{"formula": "MgAgZn2Se4", "sg": "I-42m", "case": "neutral Ar interstitial, 32-atom cell", "xc": "HSE06", "remark": "doubtful: the cells may differ in a second way, such as a distortion that only some of them made, so their differences needn't come from the stated change", "density of states within about 0.4 eV of the Fermi level [states/eV per atom]": 0.298}
{"formula": "Cu1 Hf3 Pd2 Zn3", "sg": "P-62m", "xc": "PBEsol", "density of states within about 0.4 eV of the Fermi level [states/eV per atom]": 0.602}
{"formula": "ordered Cd0.5Zn0.5S", "sg": "Cm", "case": "v_Cd^{0} (site 1 of 2), 32-site supercell", "xc": "PBEsol", "remark": "doubtful: the moment doesn't fit the electron count, so bands are partly filled on this k-mesh", "net spin moment of the cell [μB]": 0.865, "largest spin moment on one atom [μB]": 0.110}
{"formula": "Mn3 Sn1", "sg": "P63/mmc", "case": "As_Sn, on 1 of 6 sublattice sites", "xc": "HSE06", "density of states within about 0.4 eV of the Fermi level [states/eV per atom]": 0.490, "spin polarisation near the Fermi level [%]": -55.49, "net spin moment of the cell [μB]": 76.13, "largest spin moment on one atom [μB]": 4.302}
{"formula": "Mg2RhNiSb2", "sg": "Ibam", "case": "(010) surface, 6.2 Å film", "xc": "PBEsol+DMFT", "largest lasting moment of a d shell in the paramagnet [μB]": 0.170, "largest instantaneous moment of a d shell [μB]": 1.085, "mass enhancement of the quasiparticles": 1.222}
{"formula": "ScMnGe", "sg": "P4/nmm", "case": "(001) surface, 6.7 Å film", "xc": "r2SCAN", "remark": "doubtful", "surface energy [J/m²]": 1.0}
{"formula": "Cd1 S4 Se2 Zn5", "sg": "Pm", "case": "Bi_Se (site 1 of 2), on 1 of 4 sublattice sites", "xc": "HSE06", "theoretical widest gap near the Fermi level [eV]": 0.802, "theoretical gap between filled and empty levels [eV]": 0.000}
{"formula": "Al1 As1 B2 P2", "sg": "I-4m2", "case": "(100) facet, 6.9 Å thick film", "xc": "SCAN", "remark": "doubtful: it includes the strain energy of another functional's geometry", "surface energy [J/m²]": 1.2}
{"formula": "Ag3 Al3 Co2", "sg": "Cm", "case": "(010) facet, 4.3 Å thick film", "xc": "PBEsol", "surface energy [J/m²]": 1.7}
{"formula": "BaScSn", "sg": "P4/nmm", "case": "(100) surface, 7.4 Å film", "xc": "r2SCAN", "mean distance to the nearest neighbour [Å]": 3.177, "distance between the film's outermost nuclei [Å]": 5.599, "shortest distance between two atoms [Å]": 2.899}
{"formula": "ordered SrZnGe0.5Sn0.5", "sg": "P-6m2", "case": "(11-20) facet, 4.5 Å thick film", "xc": "HSE12", "theoretical band gap [eV]": 0.9}
{"formula": "Ag1 Br1 Cl1", "sg": "P21/m", "case": "atomically thin sheet, 2-layer slab", "xc": "HSE06+D3(BJ)", "density of states within about 0.2 eV of the Fermi level [states/eV per atom]": 0.602}
{"formula": "Al4 Au1 Pt3 Y2", "sg": "P-4m2", "xc": "r2SCAN", "density of states within about 0.4 eV of the Fermi level [states/eV per atom]": 0.539}
{"formula": "Ca2 Ir3 O8", "sg": "R-3m", "case": "Na_Ca, on 1 of 4 sublattice sites", "xc": "SG4", "density of states within about 0.4 eV of the Fermi level [states/eV per atom]": 0.609}
{"formula": "Sr3Pb2Nb4O15", "sg": "P3m1", "xc": "r2SCAN", "volume [Å³ per atom]": 13}
{"formula": "NiAs-type CoSb", "sg": "P63/mmc", "case": "(11-20) facet, 7.6 Å thick film", "xc": "PBEsol", "work function [eV]": 4.8}